Computed values

At the r²SCAN+rVV10 level, ScSb3Te6 (R-3m) shows a hole effective mass m$_h$* in the (001) plane of 0.46 m₀ and an effective mass of holes in the c direction of 0.79 m₀.
According to r2SCAN meta-GGA, Ta$_6$NbFe$_5$ (Immm) has a volume magnetization μ$_{0M}$ of 0.29 T and a spin polarization of the density of states at the Fermi level of 28 %.
According to r²SCAN+rVV10 shifted to the HSE06 gap, SrBrCl (P2$_1$/m) has a static refractive index n(0) of 1.72, an ε$_{inf}$ of 2.97, a real part of the complex refractive index at 589 nm of 1.75, a Δn(λ → ∞) of 0.007, an optical birefringence at 589 nm of 0.008 and an Abbe no. of 41.
According to r²SCAN+rVV10, PtAsS$_4$ (C2/m) has an occupied S 3p band center relative to the Fermi level of -3.92 eV.
According to r2SCAN meta-GGA, Ti4In3Ga (P4/mmm) has a Drude plasma frequency of 2.96 eV, a root mean square (RMS) electron velocity on the Fermi surface of 3.39 ×10⁵ m/s, a ρλ of 20.9 ×10⁻¹⁶ Ω m², a lowest free-carrier plasma energy of 1.62 eV, a highest plasma frequency ω$_p$ in any direction of 3.44 eV and a ρ$_{0λ}$ along the best axis of 15.2 ×10⁻¹⁶ Ω m².
According to r2SCAN meta-GGA, Y6ZnGa2 (Immm) has an unscreened Drude plasma energy of 1.44 eV, a lowest principal unscreened plasma frequency of 1.29 eV, an energy of the lowest-lying plasmon of 12.88 eV, a −ε$_1$/ε$_2$ at 633 nm of 0.03, a fraction of incident sunlight absorbed by an opaque specimen of 46 % and a T$_{lum}$ (film thickness 10 nm) of 31 %.
At the r²SCAN+rVV10 level, RbHg2Cl5 (P21/m) shows a Bader volume averaged over Rb sites of 29.4 Å^3, a Bader volume averaged over Hg sites of 23.2 Å^3 and a Bader volume averaged over Cl sites of 30.4 Å^3.
At the r²SCAN + spin-orbit coupling level, Ba$_2$PtF$_6$ (Cmce) shows a valence-band spin splitting of 0.00 meV, a spin-splitting parameter α of the valence band of 0.00 eV Å, a spin splitting of the conduction band of 0.00 meV and a spin-splitting strength α in the conduction band of 0.00 eV Å.
According to r2SCAN meta-GGA, Y$_2$IrSe (R$\bar{3}$m) has a computed band gap in the presence of spin-orbit coupling of 0.00 eV.
According to r2SCAN meta-GGA, Y$_3$ScAu$_2$ (Pmc2$_1$) has a R(450 nm) of 44 %, a R(550 nm) of 50 %, a R(633 nm) of 53 % and a R(650 nm) of 53 %.
According to r²SCAN+rVV10, ThGeI$_6$ (P$\bar{3}$1m) has a ΔH$_f$ of -0.94 eV atom⁻¹.
At the r2SCAN meta-GGA level, Nb$_3$CTe$_3$ (P2$_1$/m) shows a Drude plasma frequency of 2.47 eV, a root mean square (RMS) electron velocity on the Fermi surface of 3.78 ×10⁵ m/s, a ρλ of 32.1 ×10⁻¹⁶ Ω m², a lowest free-carrier plasma energy of 1.68 eV, a highest plasma frequency ω$_p$ in any direction of 3.26 eV and a ρ$_{0λ}$ along the best axis of 19.6 ×10⁻¹⁶ Ω m².
According to r2SCAN meta-GGA, YbRhIn$_5$ (P4/mmm) has a shear modulus of 38.6 GPa, a Young modulus of 98.1 GPa, a Poisson ratio (ν) of 0.27, a mass per unit volume of 8.87 g cm⁻³, a bulk modulus of 71.6 GPa and an A$_U$ of 0.11.
At the r2SCAN meta-GGA level, Cu$_2$HgSnTeS$_3$ (Cm) shows a Re ε$_r$ at 633 nm wavelength of 7.5 and an ε$_2$ at 633 nm of 6.1.
At the r2SCAN meta-GGA level, YCdIO$_6$ (P$\bar{3}$1c) shows an I quadrupolar coupling constant C$_Q$ (absolute value) of 24.7 MHz, a highest-frequency I NQR line of 7.40 MHz, an EFG V$_{zz}$ (O) of 14.5 ×10²¹ V/m², an asymmetry parameter η of the O EFG tensor of 0.29, an O quadrupolar coupling constant C$_Q$ (absolute value) of 8.99 MHz and a highest-frequency O NQR line of 2.66 MHz.
At the r²SCAN + spin-orbit coupling level, C10H10Cl2 (P21) shows a valence-band spin splitting of 0.00 meV and a spin splitting of the conduction band of 1 meV.
According to r²SCAN+U, Li4HfVO6 (C2) has a computed band gap of 1.42 eV.
According to r2SCAN meta-GGA, Y$_2$RuSi (P2$_1$/m) has a L* value of 77, a colour parameter a* of 2, a CIE b* of -2 and a CIELAB chroma of 3.
According to r²SCAN+rVV10, RbPb$_2$Br$_5$ (I4/mcm) has a B/G ratio of 1.70, a longitudinal acoustic velocity of 2.51 km/s, a speed of sound (transverse waves) of 1.44 km/s, an average sound speed v$_{avg}$ of 1.60 km/s, a Debye temperature (Θ$_D$) of 150 K and a theoretical minimum κ$_L$ of 0.30 W/(m·K).
According to r²SCAN+rVV10, SrLa$_2$AlO (P4/mmm) has an EFG V$_{zz}$ (Sr) of -4.14 ×10²¹ V/m², an asymmetry parameter η of the Sr EFG tensor of 0.00, a Sr quadrupolar coupling constant C$_Q$ (absolute value) of 30.5 MHz, a highest-frequency Sr NQR line of 5.09 MHz, an EFG V$_{zz}$ (La) of -11.1 ×10²¹ V/m² and an asymmetry parameter η of the La EFG tensor of 0.21.
According to r2SCAN meta-GGA, BaMgAu5Si2 (P4/mmm) has a ΔH$_f$ of -0.42 eV atom⁻¹.
At the r2SCAN meta-GGA level, Cs4TlPu3O12 (C2/m) shows an electron effective mass of 3.10 m₀.
At the r2SCAN meta-GGA level, Zr$_7$N$_8$ (P$\bar{1}$) shows a 24 component of the elastic stiffness tensor in Voigt notation of 8.1 GPa, a 25 component of the elastic stiffness tensor in Voigt notation of 13.0 GPa, a 26 component of the elastic stiffness tensor in Voigt notation of 21.5 GPa, a 34 component of the elastic stiffness tensor in Voigt notation of -17.8 GPa, a 35 component of the elastic stiffness tensor in Voigt notation of 9.3 GPa and a 36 component of the elastic stiffness tensor in Voigt notation of -15.1 GPa.
At the r2SCAN meta-GGA level, YbCmS$_3$ (Cmcm) shows a ρλ product along the least favorable axis of 262 ×10⁻¹⁶ Ω m² and a current spin polarisation P of -10 %.
According to r2SCAN meta-GGA, Ti2W (P21/m) has a Drude plasma frequency of 2.52 eV, a root mean square (RMS) electron velocity on the Fermi surface of 1.83 ×10⁵ m/s, a ρλ of 16.1 ×10⁻¹⁶ Ω m², a lowest free-carrier plasma energy of 2.45 eV, a highest plasma frequency ω$_p$ in any direction of 2.57 eV and a ρ$_{0λ}$ along the best axis of 15.4 ×10⁻¹⁶ Ω m².
According to r2SCAN meta-GGA, Rb$_2$PbF$_6$ (P$\bar{3}$m1) has an energy above hull (E$_{hull}$) of 0.0 meV per atom, an E$_{coh}$ of 3.70 eV atom⁻¹, a mass per unit volume of 5.20 g cm⁻³ and a ΔE$_f$ with SOC of -2.604 eV atom⁻¹.
At the r²SCAN+U shifted to the HSE06 gap level, ZnNi$_2$WO$_6$ (R3) shows a direct-transition absorption onset at α = 1 × 10⁴ cm⁻¹ of 3.81 eV, a computed energy difference ΔE (absorption onset minus band gap) of 0.08 eV, a direct-transition absorption onset at α = 10 × 10⁴ cm⁻¹ of 4.03 eV, a direct absorption coefficient at 589 nm of 0.00 per μm and an ideal solar cell efficiency η (thickness L = 0.5 μm, direct absorption) of 0.2 %.
According to r²SCAN+rVV10, Cs$_2$ScGaTe$_4$ (Fddd) has a Bader volume averaged over Cs sites of 42.3 Å^3, a Bader volume averaged over Sc sites of 13.1 Å^3, a Bader volume averaged over Ga sites of 17.6 Å^3 and a Bader volume averaged over Te sites of 54.3 Å^3.
According to r2SCAN meta-GGA, RbTaWO6 (Ima2) has an avg. Bader charge (Rb) of 0.92 e, an avg. Bader charge (Ta) of 3.07 e, an avg. Bader charge (W) of 3.16 e and an avg. Bader charge (O) of -1.19 e.
At the r2SCAN meta-GGA level, LaMgZn$_5$ (Pnma) shows an EFG V$_{zz}$ (La) of -2.25 ×10²¹ V/m², an asymmetry parameter η of the La EFG tensor of 0.48, a La quadrupolar coupling constant C$_Q$ (absolute value) of 11.2 MHz, a highest-frequency La NQR line of 2.34 MHz, an EFG V$_{zz}$ (Mg) of -0.22 ×10²¹ V/m² and an asymmetry parameter η of the Mg EFG tensor of 0.55.
At the r2SCAN meta-GGA level, SrSbO$_3$ (P2$_1$/c) shows an electron DOS effective mass of 0.41 m₀, an effective density of states in the conduction band at room temperature of 6.5e+18 cm⁻³, a CB1–CB2 separation of 0.06 eV, a m$_h$* of 1.0 m₀, a DOS effective mass m*$_{DOS}$ (holes) of 4.5 m₀ and an effective density of states in the valence band at room temperature of 2.4e+20 cm⁻³.
At the r2SCAN meta-GGA level, Pd$_3$S (Cmcm) shows a Drude plasma frequency of 2.68 eV, a root mean square (RMS) electron velocity on the Fermi surface of 4.42 ×10⁵ m/s, a ρλ of 33.8 ×10⁻¹⁶ Ω m², a lowest free-carrier plasma energy of 1.82 eV, a highest plasma frequency ω$_p$ in any direction of 3.52 eV and a ρ$_{0λ}$ along the best axis of 21.0 ×10⁻¹⁶ Ω m².